First-principles data

At the PBEsol level, a Te-for-Se substitution (TeSe) (site 1 of 2) in a sheet of In<sub>2</sub>SSe<sub>2</sub> (substitution level 1/8) shows a calculated largest eigenvalue gap in the neighborhood of the Fermi level of 1.178 eV and a calculated gap between the highest occupied and lowest unoccupied levels of 1.178 eV.
At the PBEsol level, Fe substituting for Co (next to 10 Co and 2 Pd) in Co8Pd in I4/mmm (1 in 24) shows an a-axis lattice constant of 7.484 angstrom, a c lattice constant of 3.528 angstrom, an average distance from the dopant site to its 12 nearest neighbors of 2.512 angstrom and an atomic volume change ΔΩ/Ω<sub>0</sub> of 0.315 %.
According to LDA (VWN), the CrV (010) surface in Cmmm (film thickness 8.3 Å) has a density of electronic states g(E) within roughly 0.2 eV on either side of the Fermi level of 0.996 states/eV per atom.
According to LDA, a Pb-for-Mg substitution (PbMg) (14-fold site) in GeLa<sub>4</sub>Mg<sub>3</sub> in P4/mmm (substitution level 1/12) has a density of electronic states g(E) within roughly 0.4 eV on either side of the Fermi level of 0.993 states/eV per atom.
At the r2SCAN+rVV10 level, the ordered Mg<sub>0.5</sub>Hg<sub>0.5</sub>I (11-20) surface in R-3m (film thickness 12.3 Å) shows an E<sub>vac</sub> − E<sub>VBM</sub> of 5.1 eV.
According to rMS-RPBEl, neutral Nb on the Ta site (NbTa) in HfNbTa in P3m1 (27 atoms/cell) has a density of electronic states g(E) within roughly 0.4 eV on either side of the Fermi level of 1.282 states/eV per atom.
According to PBEsol, AlBaFSi in P4/nmm (remark: without LO-TO splitting) has an ω<sub>max</sub>(Γ) of 377 cm-1.
At the TASK level, GaAl6P4As3 in R3m shows a calculated largest eigenvalue gap in the neighborhood of the Fermi level of 2.302 eV and a calculated gap between the highest occupied and lowest unoccupied levels of 2.302 eV.
According to HSE06, a Ti-for-vanadium substitution (Ti<sub>V</sub>) in scheelite-type yttrium vanadate in I4<sub>1</sub>/a (substitution level 1/4) has a calculated largest eigenvalue gap in the neighborhood of the Fermi level of 3.524 eV, a calculated gap between the highest occupied and lowest unoccupied levels of 0.215 eV, a net magnetic moment of the simulation cell (spin only) of 1 Bohr magnetons and a largest local spin magnetic moment μ<sub>spin</sub> of 0.342 Bohr magnetons. In experiments on undoped YVO4 (I41/amd), the optical gap is 4.0 eV (absorption edge, approximate).
According to PBEsol+SOC, a neutral vacant P site (VP) (site 3 of 3) in Al<sub>2</sub>B<sub>2</sub>P<sub>3</sub>Sb in R3m (32 atoms/cell) has a net magnetic moment of the simulation cell (spin only) of 0.900 Bohr magnetons, a largest local spin magnetic moment μ<sub>spin</sub> of 0.264 Bohr magnetons and a magnitude of the largest atomic orbital magnetic moment of 0.000 Bohr magnetons.
According to PBEsol+DMFT, Pt2Ni3 in I4/mmm has a long-time d-shell moment in the paramagnet (maximum over sites) of 0.453 Bohr magnetons, a largest instantaneous d-shell moment m<sub>inst</sub> of 1.060 Bohr magnetons and a quasi-particle mass in units of the bare band mass of 1.999.
At the rVV10 level, a nanosheet of Al<sub>2</sub>Mg<sub>2</sub>Se<sub>3</sub>Te<sub>2</sub> in P-3m1 (1L nanosheet) shows an E<sub>vac</sub> − E<sub>CBM</sub> of 3.3 eV.
According to PBEsol, the (10-10) surface of ScTiNi in P-62m (9.1 Å film) has a surface energy γ of 2.2 J/m^2.
According to PET-OMat-S+D3(BJ) (machine-learned potential), ordered RuAl<sub>1.5</sub>Ga<sub>0.5</sub> in C2 has a B<sub>0</sub> of 177 GPa.
At the MACE-MPA-0 (machine-learned potential) level, neutral O at an interstitial site (O<sub>i</sub>) in Si<sub>7</sub>Ti<sub>10</sub> in P-31m (34-atom simulation cell, Si-rich chemical potentials) shows a ΔE<sub>f</sub> of -3.8 eV.
At the PBEsol level, neutral interstitial Sr (Sr<sub>i</sub>) in AlIn<sub>2</sub>Sr<sub>2</sub> in C2/m (pure-element reservoirs, 30-atom supercell) shows a ΔE<sub>f</sub> of 1.2 eV.
According to r2SCAN+SOC, Ag<sub>12</sub>AuSn<sub>3</sub> in Amm2 has a density of electronic states g(E) within roughly 0.4 eV on either side of the Fermi level of 0.279 states/eV per atom.
At the PBEsol level, the CoHfScZn (110) surface in P4mm (film thickness 4.5 Å) shows a surface energy γ of 1.6 J/m^2.
At the MACE-MPA-0 (machine-learned potential) level, HfPdSi in P2<sub>1</sub>/m shows a lowest zone-center optical phonon frequency (negative if imaginary) of 73.26 cm-1.
At the r2SCAN+D3(BJ)-ATM+SOC level, an I-for-Te substitution (ITe) (4-fold site) in Hf<sub>3</sub>PTe<sub>3</sub> in P2<sub>1</sub>/m (substitution level 1/12) (remark: doubtful: it includes the strain energy of another functional's geometry) shows a substitution energy of 0.2 eV.
At the HSEsol level, the Ag<sub>2</sub>CaIn (110) surface in Fm-3m (film thickness 4.9 Å) shows a density of electronic states g(E) within roughly 0.2 eV on either side of the Fermi level of 0.393 states/eV per atom.
According to r2SCAN, a Se-for-As substitution (SeAs) in chalcopyrite As<sub>2</sub>BeGe (substitution level 1/20) has a substitution energy of 0.7 eV.
At the HSE06 level, the (010) surface of Fe5Si in Cmmm (11.8 Å film) (remark: doubtful) shows a vacuum work function of 4.9 eV.
According to LDA, the BaS<sub>3</sub>Sn (010) surface in Pnma (film thickness 5.9 Å) (remark: doubtful: it includes the strain energy of another functional's geometry) has a surface energy γ of 0.7 J/m^2.